First-principles data

Q: What does r²SCAN give for tetragonal Pt2Si (diplatinum silicide) [I4/mmm] (pure shear stress on the (011) plane in the [11-1] direction) (remark: past the peak, where the crystal may have given way)?
A: The bond length d of the most stretched Pt–Pt pair at a shear strain of 5.7% is 2.855 angstrom.